| Crystal | Case | Theory | Remark | Initial-state contribution to the Zn 1s binding energy shift from the average over Zn atoms in the defect-free film [eV] | Defect-induced initial-state shift in the Zn 1s binding energy of the same atom [eV] |
|---|---|---|---|---|---|
| amorphous InGaZnO4 (cooled at 270 K/ps) | Zn atom (bonded to 5 O; 2.53 Å from the defect) at interstitial H (charge -1; as a hydroxyl; nearest metals Zn at 2.5 Å, Ga at 2.8 Å, In at 2.9 Å, Zn at 3.0 Å and Ga at 3.1 Å) | r²SCAN | not checked against measurements; a learned potential made the glass; metals trap two of the electrons, and in HSE06 such forms are almost never as stable as charge +1; includes a lasting rearrangement of the glass; without the cell's charged background, about 0.2 eV higher per unit of positive charge; with the core hole its sign may differ | -0.38 | -0.07 |